[r2SCAN+D3(BJ)] orthorhombic Al1 N2 Y1 (100) surface (Pna2_1, #33), 11.9 Å thick film: electron affinity χ = 1.47 eV